DFT results

## L12 yttrium trialuminide
r2SCAN+rVV10 results
density of states within about 0.2 eV of the Fermi level: 0.283 states/eV per atom
mean Fermi velocity: 8.603 10⁵ m/s